DFT results

tetragonal VFe2Co [P4/mmm, No. 123], (110) face, 6.1-Å-thick slab by DFT (PBEsol) (remark: doubtful) => electron work function 4.91 eV
Pb2STe [P4/mmm] by PET-MAD-S 1.6 (machine-learned potential) => cell volume per atom 31.1 Å^3/atom